DFT results

## Bi2O3 in P4/nmm, tetragonal, orbitals: Bi O
the single-layer tool (HSE06, on r²SCAN+D4's structure) results
HSE06 band gap of the free-standing monolayer: 1.32 eV